DFT results

When antifluorite Li<sub>2</sub>O is calculated with r²SCAN+D3(BJ), the electron band mass is 0.51 m0.
When BaPbSn<sub>2</sub>O<sub>6</sub> (space group Amm2) (+1% biaxial strain in the (001) plane, other dimensions held) is calculated with PBE+D3(BJ), the electron band mass is 0.23 m0.
When Mo<sub>4</sub>S<sub>2</sub>SeTe<sub>5</sub> (space group Pm) is calculated with DFT (LDA) (remark: doubtful), the electron band mass is 0.60 m0.
We ran mBJ on K2NiF4-type Sr<sub>2</sub>SnO<sub>4</sub> (space group I4/mmm) (+1.6% biaxial strain in the (110) plane) and found that its electron band mass is 0.44 m0.